DFT results

With HSE06+D3(BJ), we obtain for an iodine-on-selenium substitution (I_Se) (site 1 of 3) in S7Se3Sn4Zr (space group P3m1) (site fraction 1/9) a theoretical occupied-unoccupied gap of 0.000 eV.